Simulation summary

[HISS] Zr5Ru4Ni in P4/mmm, (110) surface, 9.1 Å film: mean density of states in a window of roughly ±0.2 eV centred on EF = 0.575 states/eV per atom
[HSEsol] Au₆AgIn₂, (100) film, about 9 Å thick, with Sn for the outermost In: mean density of states in a window of roughly ±0.2 eV centred on EF = 0.292 states/eV per atom
[HISS] Nb₂TiMoC₄ in I4̄m2, No. 119: mean density of states in a window of roughly ±0.2 eV centred on EF = 0.307 states/eV per atom
[HSE] (101̄0) La₂Pd₆Al surface in P3̄m1, No. 164, 9.9 Å film: mean density of states in a window of roughly ±0.2 eV centred on EF = 0.356 states/eV per atom
[HSE] (101) CoCuSn₄ surface in P4/mmm, No. 123, 7.2 Å film: mean density of states in a window of roughly ±0.2 eV centred on EF = 0.354 states/eV per atom
[SCAN+rVV10] (112̄0) 4H hexagonal silver surface, 4.3 Å film (remark: doubtful): mean density of states in a window of roughly ±0.2 eV centred on EF = 0.452 states/eV per atom
[GGA-PBEsol] Y7Pd2Se2 in Imm2, (010) surface, 22.7 Å film: mean density of states in a window of roughly ±0.2 eV centred on EF = 1.014 states/eV per atom
[PBEsol+SOC] Nb2Fe in I4/mcm, (100) surface, 6.0 Å film: mean density of states in a window of roughly ±0.2 eV centred on EF = 1.290 states/eV per atom, largest on-site spin moment = 2.051 Bohr magnetons, maximum on-site orbital magnetic moment (absolute value) = 0.067 Bohr magnetons